Calculated properties

Within r2SCAN+rVV10, the band of the symmetric Si-C stretch of CH3 bonded to Si (mixed with the symmetric Si-O stretch of O bonded to two Si; one mode per cell) at the reacting site after the step O-H* + SiMe3(NMe2) → O-SiMe3* + HNMe2 on alpha-quartz SiO2(10-10) carrying 7.6 vicinal silanols per square nanometre (cell area 1.3 nm²) (remark: the product may have lower forms) is found to have a bond length averaged over the stretching bonds of 1.855 Å and a Cartesian interatomic force constant along the bond of 15.5 eV/Å².